Calculated properties

According to PET-OMat-S (machine-learned potential), CuCrS2 (R3m) has a heat of formation of -0.53 eV/atom.

According to r²SCAN, a sheet of GaTe has a heat of formation of -0.43 eV/atom.

According to SevenNet-0 (machine-learned potential), Al4AsSb3 (Cm) has a heat of formation of -0.25 eV/atom.

According to PBE+D3(BJ), Bi3SbSe3Te3 (Pm) has a heat of formation of -0.26 eV/atom.

At the LDA level, HfSSe3Sn (P1) (remark: doubtful: it includes the strain energy of another functional's geometry) shows a heat of formation of -0.79 eV/atom.

At the LDA level, ordered Sb2Se1.5S1.5 (P2/m) shows a heat of formation of -0.26 eV/atom.

At the LDA level, MnCrGa2 (Fm-3m) shows a heat of formation of 0.07 eV/atom.

According to r²SCAN+rVV10, B2CoNi (Pmn21) (remark: doubtful: it includes the strain energy of another functional's geometry) has a heat of formation of -0.28 eV/atom.

According to PET-OMat-S (machine-learned potential), Sc2In2AlN5 (R3m) has a heat of formation of -0.86 eV/atom.

According to LDA, IrTe2 (P-3m1) has a heat of formation of -0.29 eV/atom.

At the rev-vdW-DF2 level, Cu2GeTe3 (Imm2) (remark: doubtful: it includes the strain energy of another functional's geometry) shows a heat of formation of -0.02 eV/atom. When Cu2GeTe3 (phase not stated) is measured, the formation enthalpy is -92 kJ/mol (298 K, EMF).

At the PBE+D3 level, Ge2N4Sn (P21/m) (remark: doubtful: it includes the strain energy of another functional's geometry) shows a heat of formation of 0.13 eV/atom.